First-principles data

crystal  space group  case  theory  remark  result
monoclinic gallium(III) oxide  -  substitutional hafnium impurity at the gallium site, charge +1, on the Ga site with 6 O at 1.94 to 2.07 Å, atom: Ga with 6 O at 1.92 to 2.13 Å, 3.1 Å from the defect  DFT (r2SCAN)  -  ground-state Bader charge of Ga 2.00 e; Δq_Bader(Ga) relative to the pristine bulk 0.00 e
copper  Fm-3m  substitutional Ga on the Cu site at the (111) intrinsic stacking fault  DFT (r2SCAN)  -  Bader charge on Ga at the site closest to the fault plane 0.27 e; nearest-neighbor distance of Ga on the site nearest the fault plane 2.545 angstrom; net atomic charge of Ga from Bader analysis, far from the fault 0.27 e; shortest bond length of Ga in the bulk-like region away from the fault 2.545 angstrom; V_rel (far from the fault) 2.9 Å³
gallium(III) nitride  -  gallium–nitrogen divacancy, q = 0  DFT (r2SCAN)  -  Ga Bader charge (one atom, 3.9 Å from the defect center) 1.62 e; Ga Bader charge (one atom, 4.0 Å from the defect center) 1.62 e; N Bader charge (one atom, 4.0 Å from the defect center) -1.60 e
amorphous InGaZnO₄ bearing 6.9 OH groups per square nanometer  -  surface Ga atom (bonded to 4 O, and to N of the adsorbate; 0.8 Å below the adsorbate-free surface's top heavy atom) beside intact adsorbed Hf(NMe2)4, at a coverage of 0.86/nm²  r2SCAN on r2SCAN+rVV10 geometries  one small patch, and a learned potential made the glass; the surface is metastable, as it has a lower form  ground-state Bader charge of Ga 1.89 e; Bader charge of Ga with the core hole (hole charge included) 2.26 e
hydroxyl-covered wurtzite-type ZnO(0001) bearing 5.6 bridge-bonded OH groups per square nanometer  -  Ga atom (in C4H10Ga; bonded to 2 C, and to 2 O of the surface) of the adsorbed product of the step O-H* + GaEt3 → O-GaEt2* + C2H6, at a coverage of 0.92/nm²  r2SCAN on r2SCAN+rVV10 geometries  the slab has an unscreened polarization field; the product may have lower forms  ground-state Bader charge of Ga 1.49 e; Bader charge of Ga with the core hole (hole charge included) 1.79 e; increase in the adsorbate's Bader electron population with the core hole (an overestimate of the charge transfer) 0.28
gallium(III) arsenide  -  substitutional silicon impurity at the gallium site complexed with an arsenic vacancy defect, q = 0  DFT (r2SCAN)  the vacancy's electrons may be shared out unevenly  mean Bader charge per atom for 3 Ga atoms lying 4.2 Å from the defect center 0.66 e; As Bader charge (one atom, 5.0 Å from the defect center) -0.66 e; Ga Bader charge (one atom, 5.1 Å from the defect center) 0.65 e; Ga Bader charge (one atom, 5.8 Å from the defect center) 0.65 e